Calculated properties

Au substituting for Mo (AuMo) in 3R-molybdenum disulfide was studied in r²SCAN+rVV10, where its Bader charge of the Au atom (defect charge -2) equals 0.29 e.
Within r2SCAN meta-GGA, Au on Ga's site in luzonite Ga3AlAs4 [P-43m] (an ordered alloy) is found to have a Bader charge of the Au atom (defect charge -1) of -0.26 e and a Bader charge of the Au atom (defect charge -2) of -0.33 e.
Au substituting for Hf (AuHf) in 1T-hafnium disulfide was studied in r²SCAN+rVV10, where its Bader charge of the Au atom (defect charge +1) equals 0.54 e, its Bader charge of the Au atom (defect charge 0) equals 0.50 e, its Bader charge of the Au atom (defect charge -1) equals 0.43 e and its Bader charge of the Au atom (defect charge -3) equals 0.07 e.